First-principles data

When a defect pair of a B antisite on the N site and Al substituting for B (B_N–Al_B) in h-boron nitride (at the measured lattice, charge -2, atom: B with 3 B at 1.60 to 1.79 Å and 1 Al at 1.88 Å, part of the defect) is calculated with HSE06 ΔSCF on r2SCAN geometries (remark: such values missed their lab check, which had only other elements), the change in boron 1s binding energy from its perfect-crystal value is -7.93 eV.